Calculated properties

We ran r²SCAN+U+rVV10 on the rubidium copper oxide RbCu3O4 [#123] and found that its bulk modulus is 60 GPa.